Compound & System & Functional & Remark & Isotropic ¹¹⁵In hyperfine coupling [MHz] & Principal ¹¹⁵In hyperfine value (smallest in size) [MHz] & Principal ¹¹⁵In hyperfine value (middle in size) [MHz] & Principal ¹¹⁵In hyperfine value (largest in size) [MHz] \\
\hline
a-In-Ga-O (cation ratio In:Ga = 1:2) & In atom (neighbours O at 2.05, 2.10, 2.12, 2.19 and 2.28 Å; nearest metal Ga at 3.05 Å; 2.29 Å from the defect) at an O vacancy with one H 3.7 Å away (charge 0; as H on metal; the missing O was bonded to 3 Ga; the metals nearest to the vacant site are Ga at 1.7 Å, In at 2.2 Å, In at 2.3 Å, In at 3.0 Å and Ga at 3.4 Å) & HSE06 on r2SCAN geometries & not checked against measurements; a learned potential made the glass; this method's Ga and In couplings were 30 to 70% too small in two measured radicals; the isotropic part lacks core polarization; this form is never the stable one in HSE06 & 193 & 182 & 184 & 213 \\